First-principles data

1. hexagonal SrLaPt₂P₂ (space group P6̄m2, #187): DFT-r2SCAN area-weighted mean surface energy from the Wulff construction 0.96 J m⁻², flatness of the equilibrium crystal shape 1.08, Wulff shape elongation 1, particle sphericity from the Wulff construction 0.91, energy of formation for a particle 5 nanometres in size -1.235 eV/atom
2. hexagonal Mg₈ZnN₆ (space group P6₃/mcm, #193): DFT-r2SCAN net magnetization 0.00 μB/atom